SnSSe in P63mc, sheet, 2 layers
functional: PBE0@PBE
computed minimum direct energy gap: 2.557 eV

monoclinic NaO₂Cl in C2/c, (110) slab, 12.9 Å film
functional: LDA
computed minimum direct energy gap: 2.384 eV

LiBa2AgP2 in P-6m2, (11-20) surface, 11.1 Å film
functional: rev-vdW-DF2
computed minimum direct energy gap: 0.510 eV

SrCuAs, (11-20) film, about 8 Å thick (on the ordered crystal's own axes), with P for the outermost As
functional: BLYP
computed minimum direct energy gap: 0.391 eV

tetragonal AgCd₂AlS₄ in I4̄2m, (100) slab, 14.3 Å film
functional: r²SCAN
computed minimum direct energy gap: 1.742 eV

trigonal Hf₂S₃Se in P3̄m1, two-dimensional crystal, 2 layers
functional: HSEsol
computed minimum direct energy gap: 1.520 eV

monoclinic CuTeSeCl in P2₁/c, two-dimensional crystal, 1 layer
functional: HSE06+D3
computed minimum direct energy gap: 2.306 eV

tetragonal Ag₂HgGeTe₄ in I4̄2m, (100) slab, 12.7 Å film
functional: HSE12s
computed minimum direct energy gap: 1.198 eV